Calculated properties

According to transition-state theory on optB88-vdW//r²SCAN+rVV10, bis(ethylcyclopentadienyl)ruthenium adsorbed on a full inhibitor layer of 2,2,6,6-tetramethyl-3,5-heptanedione (enol) (bound by Hthd → C11H19O2* + ½ H2; 1.9 per nm²) on pristine Ru(0001) (1.57 nm² cell, gas at 10 Pa) (remark: not checked against measurements; with estimated vibrations) has a log10 of the equilibrium fractional coverage by the intact molecule at 250 °C, ignoring reactions of -7.4.

At the PW6B95-D3(BJ)//ωB97X-D3(BJ) level, the gas-phase ligand exchange Ir(acac)(CO)2 + Si2H6 → IrH(CO)2 + CH3C(O)CHC(CH3)OSiH2SiH3 (acac: acetylacetonate) (remark: not checked against measurements) shows an enthalpy of the singlet transition state for step 1 of 2 relative to the separated reactants at 298 K of 70.0 kJ mol⁻¹.

At the ωB97M-V/C-PCM//B3LYP-D4 level, the aqueous cleavage of the Si-C bond of Si(OH)3-CH2SiH3 (a cluster model of SiC or SiCO) by two HF (3 further explicit waters, etchant at 1 mol/L, its parts already together, a second alternative to the lowest path found, direct path with no adduct) (remark: this method missed its lab check) shows a Gibbs energy of activation at 25 °C taken as the largest increase from the reactants or any preceding minimum of 175.1 kJ mol⁻¹.

According to r2SCAN meta-GGA, the 13 O atoms (those within 4 Å of the defect) at an O vacancy (charge 0; the missing O was bonded to 3 Ga; nearest metals Ga at 1.5 Å, Ga at 1.7 Å, Ga at 2.3 Å, Ga at 3.1 Å and Zn at 3.1 Å) in amorphous In-Ga-Zn oxide (In:Ga:Zn = 1:4:1) (remark: not checked against measurements; a learned potential made the glass) has a mean initial-state chemical shift in O 1s binding energy with respect to the same sites in the defect-free host of 0.01 eV.

At the DFT (PBEsol) level, rutile-structured TiO2 ((110) film strained 25% of the way to the lattice of SnO2, space group Ima2, the ideal rutile cell's axes a ≤ b, single domain at 0 K and fixed strain) (remark: the same calculation in r2SCAN+rVV10 missed its lab check; functionals disagree on whether it's polar; the field probably drives it into or near another form; the cell is polar, so this may be a frozen ferroelectric's response; undoped rutile TiO2 comes out much too soft) shows an out-of-plane εr between E = −1 and +1 MV/cm of 189, an induced out-of-plane polarisation at a field of 1 MV/cm of 16.69 μC/cm2 and an electrostatic energy density stored at 1 MV/cm along the film normal of 9.68 J/cm³.

According to PW6B95-D3(BJ)//ωB97X-D3(BJ), the formation of Mo(HCOO)(OH)Br2 from MoO2Br2 and HCHO via gas-phase addition (remark: not checked against measurements) has an enthalpy of the singlet transition state for step 1 of 2 relative to the separated reactants at 298 K of 70.5 kJ mol⁻¹.

According to r²SCAN+rVV10, SiH2Cl2 on an a-InGaZnO4 surface with an OH density of 6.9 nm⁻² (coverage 0.86 per nm², intact) (remark: not checked against measurements; one small patch, and a learned potential made the glass; the surface is metastable, as it has a lower form; at best metastable, as a reacted form is lower in r2SCAN+rVV10) has an energy of adsorption, negative when adsorption is favorable of -1.11 eV.

At the HSE06 + Boltzmann transport with a constant mean free path level, K3Au5In (Imma) (r2SCAN structure, axes a < c < b) (remark: the same calculation in r2SCAN missed its lab check) shows an apparent carrier concentration from the magnitude of the mean Hall coefficient at 295 K of 0.472 ×10²² cm⁻³ and a Hall mobility μH at 295 K per nanometer of mean free path of 3.50 cm²/Vs.